Calculated properties

We ran r2SCAN + spin-orbit coupling on valence-band holes in ZrSr6O8 (Fm-3m, #225) and found that its peak relaxation-time-normalized power factor at 300 K is 34 ×10¹⁰ W/(m K² s), its peak relaxation-time-normalized power factor at 600 K is 42 ×10¹⁰ W/(m K² s) and its peak relaxation-time-normalized power factor at 900 K is 45 ×10¹⁰ W/(m K² s).
When holes in monoclinic Cu2SiS3 (Cc) is calculated with HSE06 + spin-orbit coupling, the maximum power factor divided by relaxation time at 300 K with a Seebeck coefficient magnitude of at least 100 μV/K is 4.6 ×10¹⁰ W/(m K² s).
When electron carriers in CTAS (CTAS) is calculated with HSE06 + spin-orbit coupling, the peak relaxation-time-normalized power factor at 300 K is 15 ×10¹⁰ W/(m K² s), the peak relaxation-time-normalized power factor at 600 K is 16 ×10¹⁰ W/(m K² s) and the peak relaxation-time-normalized power factor at 900 K is 13 ×10¹⁰ W/(m K² s).
When valence-band holes in ZnCd4O5 (I4, #79) is calculated with HSE06 + spin-orbit coupling, the peak relaxation-time-normalized power factor at 300 K is 64 ×10¹⁰ W/(m K² s), the peak relaxation-time-normalized power factor at 600 K is 120 ×10¹⁰ W/(m K² s) and the peak relaxation-time-normalized power factor at 900 K is 150 ×10¹⁰ W/(m K² s).
We ran r2SCAN + spin-orbit coupling on valence-band holes in C4H6O6Zn (P2_1/c, #14) and found that its peak relaxation-time-normalized power factor at 300 K is 28 ×10¹⁰ W/(m K² s), its peak relaxation-time-normalized power factor at 600 K is 31 ×10¹⁰ W/(m K² s) and its peak relaxation-time-normalized power factor at 900 K is 30 ×10¹⁰ W/(m K² s).
When valence-band holes in ZnRe2O8 (zinc perrhenate) (P-3m1, #164) is calculated with r2SCAN + spin-orbit coupling, the peak relaxation-time-normalized power factor at 300 K is 25 ×10¹⁰ W/(m K² s), the peak relaxation-time-normalized power factor at 600 K is 34 ×10¹⁰ W/(m K² s) and the peak relaxation-time-normalized power factor at 900 K is 33 ×10¹⁰ W/(m K² s).
When valence-band holes in Cd2HgS3 (Cc, #9) is calculated with r2SCAN + spin-orbit coupling (remark: The undoped crystal's own electrons and holes change the coefficient by 10 μV/K or more up to 10¹⁸ per cm³ at 900 K, and the second set's often at heavier doping and lower temperature too. Those values hang on the gap, and on giving electrons and holes the same relaxation time. r2SCAN usually makes a gap too narrow. HSE06 gives these bands a gap of 1.51 eV), the peak relaxation-time-normalized power factor at 300 K is 16 ×10¹⁰ W/(m K² s), the peak relaxation-time-normalized power factor at 600 K is 42 ×10¹⁰ W/(m K² s) and the peak relaxation-time-normalized power factor at 900 K is 66 ×10¹⁰ W/(m K² s).
When electron carriers in Ba3CdTa2O9 (barium cadmium tantalate) (P-3m1, #164) is calculated with HSE06 + spin-orbit coupling, the peak relaxation-time-normalized power factor at 300 K is 8.5 ×10¹⁰ W/(m K² s), the peak relaxation-time-normalized power factor at 600 K is 27 ×10¹⁰ W/(m K² s) and the peak relaxation-time-normalized power factor at 900 K is 45 ×10¹⁰ W/(m K² s).
When valence-band holes in Cd4MgS5 (R3m, #160) is calculated with HSE06 + spin-orbit coupling, the peak relaxation-time-normalized power factor at 300 K is 6.1 ×10¹⁰ W/(m K² s), the peak relaxation-time-normalized power factor at 600 K is 21 ×10¹⁰ W/(m K² s) and the peak relaxation-time-normalized power factor at 900 K is 40 ×10¹⁰ W/(m K² s).
We ran r2SCAN + spin-orbit coupling on electron carriers in AgBSe2 (P-1, #2) and found that its peak relaxation-time-normalized power factor at 300 K is 4.4 ×10¹⁰ W/(m K² s), its peak relaxation-time-normalized power factor at 600 K is 13 ×10¹⁰ W/(m K² s) and its peak relaxation-time-normalized power factor at 900 K is 22 ×10¹⁰ W/(m K² s).
When electron carriers in ScAuCaSe3 (P2_1/m, #11) is calculated with r2SCAN + spin-orbit coupling (remark: The undoped crystal's own electrons and holes change the coefficient by 10 μV/K or more up to 10²⁰ per cm³ at 300 K, up to 10²⁰ at 600 K and up to 10²⁰ at 900 K, and the second set's often at heavier doping and lower temperature too. Those values, of which some even have their sign reversed, hang on the gap, and on giving electrons and holes the same relaxation time. r2SCAN usually makes a gap too narrow. HSE06 gives these bands a gap of 0.18 eV), the peak relaxation-time-normalized power factor at 300 K is 5.7 ×10¹⁰ W/(m K² s), the peak relaxation-time-normalized power factor at 600 K is 9.0 ×10¹⁰ W/(m K² s) and the peak relaxation-time-normalized power factor at 900 K is 11 ×10¹⁰ W/(m K² s).
When valence-band holes in SnIn5Sb3Te (P1, #1) is calculated with r2SCAN + spin-orbit coupling (remark: The undoped crystal's own electrons and holes change the coefficient by 10 μV/K or more up to 10¹⁹ per cm³ at 300 K, up to 10¹⁹ at 600 K and up to 10²⁰ at 900 K, and the second set's often at heavier doping and lower temperature too. Those values, of which some even have their sign reversed, hang on the gap, and on giving electrons and holes the same relaxation time. r2SCAN usually makes a gap too narrow. HSE06 gives these bands a gap of 0.12 eV), the maximum power factor divided by relaxation time at 600 K with a Seebeck coefficient magnitude of at least 100 μV/K is 14 ×10¹⁰ W/(m K² s).